r²SCAN+rVV10 run on clean Nb(110) surface after uptake of 19.6 O atoms/nm², reaction H2O(g) → O(surface) + H2(g), lateral cell area of 0.92 nm² (remark: this method missed its lab check; a rebuilt layer, which a real surface needn't reach) finished: mean differential reaction energy over the range from zero to this coverage = -2.35 eV
r²SCAN+rVV10 run on Ge(110) with one H on every top Ge atom after H→Cl exchange of 0.7 per nm², reaction H(surface) + HCl(g) → Cl(surface) + H2(g), lateral cell area of 1.36 nm² (remark: this method missed its lab check on metals) finished: mean differential reaction energy over the range from zero to this coverage = -0.74 eV